We ran HSE06 ΔSCF on r2SCAN+rVV10 geometries on a Cl atom (in C3H7Cl2Si; bonded to Si; accepting an H bond from O; one of 2 alike) of the adsorbed product of the step O-H* + Si(nPr)Cl3 → O-Si(nPr)Cl2* + HCl on (101) surface of α-cristobalite SiO<sub>2</sub> with a single-silanol density of 4.9 nm⁻² (coverage 0.61 per nm²) (remark: its lab check passed, but had no case like this; the product may have lower forms) and found that its Cl 2p3/2 core-level binding energy (CLBE, from the surface's pre-adsorption vacuum level, aligned to one measured peak) is 205.76 eV.
When a Cl atom (bonded to Si; Cl-Si 2.36 Å; one of 2 alike) of intact adsorbed SiMeCl3 on non-crystalline Al<sub>2</sub>O<sub>3</sub> carrying 7.2 OH per nm² of surface (coverage 0.90 per nm²) is calculated with PBEsol ΔSCF on r2SCAN+rVV10 geometries (remark: its lab check passed, but had no case like this; one small patch, and a learned potential made the glass; the surface is metastable, as it has a lower form; at best metastable, as a reacted form is lower; a bond of the surface opens), the Cl 2p3/2 core-level binding energy (CLBE, from the surface's pre-adsorption vacuum level, aligned to one measured peak) is 203.16 eV.